Computed values

Within r2SCAN with HSE06's shift, a-B<sub>0.59</sub>La<sub>0.23</sub>Ti<sub>0.18</sub>O<sub>1.59</sub> (remark: a learned potential made the glass) is found to have a calculated Tauc gap of 4.503 eV and a refractive index at 633 nm of 1.879.